Calculated properties

With SevenNet-0+D3(BJ) (machine-learned potential), we obtain for BaFBr [F-43m] (at 4 GPa) (remark: without LO-TO splitting) a maximum zone-center phonon frequency (no LO-TO splitting) of 167 cm⁻¹.

Calculations on trigonal ZrTe2 [P-3m1] (+1% biaxial strain in the (0001) plane) with DFT-LDA yield an atomic volume of 28.9 Å³ per atom.

With SevenNet-0 (machine-learned potential), we obtain for tetragonal LuMn4Al8 [I4/mmm] an E_f of -0.36 eV/atom.

With PET-OMAD-S (machine-learned potential), we obtain for trigonal Sn3C2Ge [P3m1] an E_f of 0.66 eV/atom.

Calculations on tetragonal LaZnSbO [P4/nmm] with DFT (PBE) yield an E_f of -1.77 eV/atom.

Calculations on CoAuInBi [Pmn21] (+4.5% shear strain between [001] and [010]) with PET-OMAD-S (machine-learned potential) yield a strain energy of 3.538 meV/atom and a shearing stress (τ) of 1.232 GPa.

Calculations on LaAl7N8 [P4/mmm] with vdW-DF-C09 (remark: doubtful: it includes the strain energy of another functional's geometry) yield an E_f of -1.30 eV/atom.

With SevenNet-l3i5+D3(BJ) (machine-learned potential), we obtain for rhombohedral La5ScO9 [R3] a lowest ω_opt(Γ) (< 0 if imaginary) of 78.86 cm⁻¹.